Simulation summary

PBEsol run on CoNi3Au2Cu2N2 [Fmmm] finished: DOS within ~0.4 eV of EF = 0.676 states/eV per atom, electron spin polarization in an energy window around EF = -28.28 %, max. atomic spin moment ms = 1.086 μB, formation energy referenced to the P4/mmm phases of Ni2AuCuN and Co2AuCuN = 5.176 meV per atom